DFT results

We ran scalar-relativistic Hartree-Fock on an isolated Mg⁰–Ba⁰ atom pair (lowest electronic state found, head-on collision, vs. center-of-mass energy) (remark: not checked against measurements) and found that its distance of closest approach (at 1000 eV) is 0.543 Å and its distance of closest approach (at 3000 eV) is 0.3628 Å.
When a C atom (in C3H7Cl2Si; bonded to 2 H and 2 C) of reacted Si(nPr)Cl3 (split into C3H7Cl2Si (on Cu) and Cl (on Cu)) on adsorbate-free Cu (111) facet (surface coverage 1.14 nm⁻²) is calculated with PBEsol ΔSCF on r²SCAN+rVV10 geometries (remark: its lab check passed, but had no case like this; other products may be lower), the core-level C 1s binding energy (from the Fermi level, calibrated to one measured line) is 284.31 eV.
We ran harmonic transition-state theory on optB88-vdW//rev-vdW-DF2 on the reaction CH3CHCH3* → CH3CCH3* + H* on Ni/Si-terminated NiSi(111) (remark: the same calculation in rev-vdW-DF2 missed its lab check on barriers; the barrier may be too low, as DFT didn't follow the whole path) and found that its log10 of the forward rate constant in s⁻¹ (200 °C) is -1.9, its log10 of the forward rate constant in s⁻¹ (300 °C) is 0.7, its log10 of the forward rate constant in s⁻¹ (400 °C) is 2.5 and its log10 of the backward rate constant in s⁻¹ (300 °C, per site at unit coverages) is 4.0.
When Me-amd* + N2H4* → HMe-amd* + NH2NH* on the Rh(111) surface (HMe-amd: N,N'-dimethylacetamidine, Me-amd: N,N'-dimethylacetamidinate) is calculated with r²SCAN+rVV10//rev-vdW-DF2 (remark: not checked against measurements; the slab's lower magnetic state isn't used), the reaction energy (each species adsorbed separately) is -0.43 eV.
When the reaction MoCp2* → Mo(Cp)* + (Cp)* on Si-terminated tetragonal MoSi2(112) is calculated with harmonic transition-state theory on RPBE//rev-vdW-DF2 (remark: the saddle is mainly another motion than the bond's breaking), the log10 of the forward rate constant in s⁻¹ (200 °C) is 10.8, the log10 of the forward rate constant in s⁻¹ (300 °C) is 11.2 and the log10 of the forward rate constant in s⁻¹ (400 °C) is 11.5.
When a single substitutional Mo impurity in the surface plane of Pd(111) is calculated with RPBE on rescaled rev-vdW-DF2 geometries (remark: the same calculation in rev-vdW-DF2 missed its lab check on pure metals), the substitution energy (Mo taken from solid Mo, Pd returned to solid Pd) is -0.29 eV and the segregation energy (from the like site 4.5 Å deep, negative if this site is favored) is 0.83 eV.
We ran r²SCAN+rVV10 on one H2 molecule in a-Si3N4 (TS geometry at one supercell's bottleneck, centred 1.38 Å from the nearest atom of the empty host, with a closest H–N contact of 1.92 Å) (remark: a learned potential made the glass; for the intact gas, which may also react with the glass; the gas reacts beyond the saddle) and found that its Bader charge of the molecule is -0.07 e, its bond length in the molecule is 0.743 Å, its largest displacement of an atom of the glass is 0.71 Å and its strain energy of the glass is 0.75 eV.
We ran r²SCAN ΔSCF on r²SCAN+rVV10 geometries on an O atom (in ClMoO2; bonded to Mo) of the adsorbed product of the step O-H* + MoO2Cl2 → O-MoO2Cl* + HCl on OH-terminated m-HfO2(001) (7.6 bridging OH nm⁻²) (surface coverage 0.95 nm⁻²) (remark: not checked against measurements; the product may have lower forms) and found that its core-level O 1s binding-energy shift (relative to O bonded to Mo in gaseous MoO2Cl2) is -2.65 eV, its initial-state part of the O 1s shift (relative to O bonded to Mo in gaseous MoO2Cl2) is -1.08 eV and its final-state (screening) part of the O 1s shift (relative to O bonded to Mo in gaseous MoO2Cl2) is -1.57 eV.